Computed values

ωB97X-D3(BJ) run on gaseous SbH2(NEt2)⁺, doublet, cation of: (diethylamido)dihydridoantimony (remark: the ion is at best metastable) finished: Sb Hirshfeld charge = 0.48 e, partial charge (Hirshfeld) per terminal H on the central Sb = -0.01 e, Hirshfeld charge on the NEt2 ligand = 0.56 e, integrated spin density on the Sb atom (Hirshfeld partitioning) = 0.05, Hirshfeld spin population of each monatomic H ligand on the central Sb = 0.03, Hirshfeld spin population on the NEt2 ligand = 0.91